CaGa2 (No. 191) by r2SCAN (remark: doubtful: it relaxed to a cell whose proportions differ from the given one's by over 8%) => volume per atom 22.8 Å^3/atom
Br2N2NbTi (No. 187) by PBE (remark: doubtful: it includes the strain energy of another functional's geometry) => E_form -0.61 eV per atom
NaYAsBr (R3m), -2% biaxial strain in the (0001) plane by HSE06 => calculated minimum direct band gap 2.708 eV
Cd5Mg3S7Se (No. 160) by PET-MAD-S 1.6 (machine-learned potential) => isotropic shear modulus μ (Hill approximation) 16.41 GPa, aggregate Young's modulus Y (VRH) 44.99 GPa, single-crystal elastic constant C11 84.85 GPa, single-crystal elastic constant C12 46.57 GPa, single-crystal elastic constant C13 41.65 GPa, single-crystal elastic constant C33 93.81 GPa
Al3As3Ga2Sb2 (No. 160), biaxially strained by +1% in the (11-20) plane by PBEsol => strain perpendicular to the (11-20) plane -0.675 %
MoOS (P4/nmm) by PBE (remark: doubtful: it includes the strain energy of another functional's geometry) => E_form -0.81 eV per atom
Al2NiRu (No. 123), uniaxial [001] strain of +3.6%, laterally clamped by LAK (remark: doubtful: it includes the strain energy of another functional's geometry) => E(ε) − E(0) -11.61 meV per atom
CdHfO7Si2 (No. 5) by PBE => hole effective mass (harmonic mean over directions) 2.622 m_0